BN (F-43m), H on N's site, charge -2, H relaxed off the site, like an interstitial beside a vacancy by r²SCAN -> on-site IFC of H (softest axis) 3.7 eV/Å², on-site IFC of H (intermediate axis) 6.7 eV/Å², H self-force constant along the stiffest principal axis 31.3 eV/Å²